Simulation summary

We ran RPBE//r2SCAN+rVV10 on the etch step *YF3 + *O + HF(g) + HF(g) → *YF3-F + *O-H + HF(g) (HF splitting its H-F bond over YF3 and O, with a second HF as the proton's relay) on fluorinated bixbyite Y$_{2}$O$_{3}$(111), with 9.3 F per nm² (supercell cross-section 1.94 nm²) (remark: not checked against measurements; a better way to the gas may need less; the surface has many forms, and lower ones may exist) and found that its desorption energy of the gaseous product is 0.67 eV.
When a free-standing (100) film of 6 cation layers cut from antipolar orthorhombic (Pbca) Hf0.5Zr0.5O2 (indexed on a 10.0 × 5.2 × 5.1 Å cell, Hf and Zr in alternate planes, bare) is calculated with LDA on r2SCAN+rVV10 geometries (remark: not checked against measurements; it may have no barrier to the lower form; only metastable), the surface energy (mean of both faces) is 2.05 J/m², the energy relative to the bulk monoclinic (P21/c) phase is 592.8 meV per cation and the magnitude of the difference between its faces' vacuum levels is 0.00 eV.
When GaAlAs$_{2}$:O (P-4m2, [O] = 3.4×10²⁰ cm⁻³, 1.56% of As sites) (ordered alloy, periodic array of neutral dopants, at the undoped r2SCAN lattice, site symmetry mm2, no spin-orbit coupling) is calculated with LAK on r2SCAN geometries (remark: not checked against measurements; another form is close in energy, and other methods may prefer it), the share of the conduction band edge on O is 0.2 % and the spin splitting of the conduction band edge (minority minus majority) is -0.025 eV.
When rock-salt SrO with 2 Be for Sr in 16 formula units (one quasi-random cell, stress-free, space group P-1) is calculated with PBEsol (remark: not checked against measurements), the lowest zone-center optical phonon (32-atom cell, no LO-TO splitting) is 73 cm-1 and the highest zone-center optical phonon (32-atom cell, no LO-TO splitting) is 814 cm-1.
We ran HSE06 on the (Ga$_{\mathrm{Zn}}$ + N$_{\mathrm{O}}$) complex in zinc(II) oxide (ZnO) (charge +1, spin 1/2, about Cs symmetry, nucleus: O with 4 Zn at 1.93 to 2.00 Å, 3.31 Å from the atom with the most spin, mean of 2 alike) and found that its isotropic ¹⁷O hyperfine coupling a is -1.38 MHz, its axial ¹⁷O hyperfine coupling b (A∥ = a + 2b) is -3.75 MHz, its quadrupole coupling eQVzz/h of ¹⁷O is -0.59 MHz, its field-gradient asymmetry η is 0.22, its net spin on the atom (in its Voronoi cell) is 0.019 electrons and its net p spin on the atom (in its PAW sphere) is 0.018 electrons.
We ran r²SCAN on C diffusion along the Σ9 (114)[1-10] STGB in fcc Cu (remark: this method missed its lab check) and found that its migration barrier of the interstitial C (along [1-10]) is 0.77 eV and its migration barrier of the interstitial C (along [22-1]) is 1.41 eV.
When a surface N atom (bonded to 3 Al, and to Si of the adsorbate; 0.1 Å above the adsorbate-free surface's top heavy atom; one of 2 alike) beside reacted trisilylamine (split into H7NSi3 (on N) and 2 × H (on Al)) on bare AlN (10-10) substrate (adsorbed at an areal density of 1.08/nm²) is calculated with HSE06 ΔSCF on r2SCAN+rVV10 geometries (remark: its lab check passed, but had no case like this; other products may be lower), the core-level N 1s binding energy (from the vacuum level of the adsorbate-free surface, calibrated to one measured line) is 402.19 eV and the core-level N 1s binding-energy shift (relative to the substrate's own line) is 1.07 eV.
When Pca2₁ Hf$_{0.5}$Zr$_{0.5}$O$_{2}$ with 6.25% Ca on cation sites, compensated by vacancies on 3.12% of O sites ((001) film with ε$_{xx}$ = ε$_{yy}$ = -2% in the film plane, one Hf$_{15}$Zr$_{15}$Ca$_{2}$O$_{62}$ SQS supercell, homogeneous reversal via space group Pbcm, O atoms traversing the cation planes) is calculated with r²SCAN (remark: not checked against measurements), the switching barrier is 134.3 meV per formula unit, the energy of the reversed state relative to the start, with the dopants left in place is 1.3 meV per formula unit and the spontaneous polarization (half the charge switched along c) is 64.1 μC/cm².
When a Pt$_{\mathrm{Al}}$ center in alpha-aluminium oxide (spin magnetic moments of 1 and 0 μB in charge states -4 and -5, respectively) is calculated with HSE06 (remark: it has rearranged away from the named sites; one charge is never the lowest (negative U); the same atoms are lower as another defect; an unsure charge correction), the mass-weighted displacement ΔQ between the charge states (-4/-5) is 7.66 amu^½ Å and the largest displacement of an atom between the charge states (-4/-5) is 0.96 Å.
When the reaction Ta-N + H2 → Ta-H + H-N of one molecule with one Ta-N bond in a-Ta$_{3}$N$_{5}$ (typical 2.15 Å Ta–N bond, attacked Ta bonded to 6 N, leaving N to 4 Ta at angles 77°, 103°, 163° to the bond, transition state) is calculated with r2SCAN+rVV10 (remark: a learned potential made the glass; the attacked bond doesn't fully break), the imaginary wavenumber with the rest of the glass held still is 589 cm-1, the distance from the attacked Ta to the leaving N is 2.22 Å, the distance from the attacked Ta to the molecule's attacking H is 1.90 Å, the distance from the molecule's attacking H to the transferred H is 0.88 Å and the distance from the leaving N to the transferred H is 1.52 Å.
We ran PBEsol on Al(Si) Σ11 (332)/[1-10] symmetric tilt grain boundary, fcc Al host with Si at the boundary (A = 1.12 nm² per solute) (remark: the same calculation in r2SCAN missed its lab check) and found that its segregation energy from a substitutional site in bulk Al (negative if bound) (most stable site) is -0.25 eV.
When a t-ZrO$_{2}$ (112) slab in vacuum (P42/nmc, 8 cation layers) (orientation given for a 3.6 × 3.6 × 5.2 Å bulk cell, each surface carrying 1 adsorbed H$_{2}$O per 37 Å²) is calculated with r2SCAN on r2SCAN+rVV10 geometries (remark: the same calculation in r2SCAN+rVV10 missed its lab check; the bare film is only metastable; it may have no barrier to the lower form; only metastable), the energy change from the bare film (per H2O taken up, negative if favorable) is -2.212 eV.
When a Nb$_{\mathrm{Ga}}$ center in CuAu-I Ga$_{0.5}$Al$_{0.5}$As (ordered alloy) is calculated with r2SCAN with HSE06 band edges (remark: a charge may not be stable), the highest stable charge is 2 e.
We ran LAK on r2SCAN geometries on an In atom (bonded to 5 O at 2.04 to 2.51 Å) in amorphous mixed oxide of indium, gallium and zinc in the atomic proportions 1:4:1 (defect-free quenched configuration #3) (remark: such values missed their lab check, which had only other elements; a learned potential made the glass) and found that its quadrupole coupling C_Q of ¹¹⁵In is -291 MHz.
When an N vacancy with added OH near the interface of Al2O3 on GaN(0001) (depth 1.5 Å in the GaN, Ga-polar (0001) face against Al$_{2}$O$_{3}$, interface 1) is calculated with r²SCAN (remark: one site in one model; the passivant doesn't stay bonded at the defect; the same calculation in HSE06 missed its lab check), the transition level above valence band of GaN (+2/0) is 1.48 eV.
When the band of the Mo-Cl stretch of Cl bonded to Mo (mixed with the skeletal bend at Mo bonded to Cl and three O; one mode per cell) at the reacting site after the step O-H* + MoO2Cl2 → O-MoO2Cl* + HCl on Si(100)-(2×1):H,OH (one of each per dimer, OH at the same end of every dimer in a row) (supercell cross-section 1.2 nm²) is calculated with PBEsol (remark: not checked against measurements; the product may have lower forms; rough, from few k-points), the infrared intensity (per cell, summed over both in-plane directions) is 78 km/mol.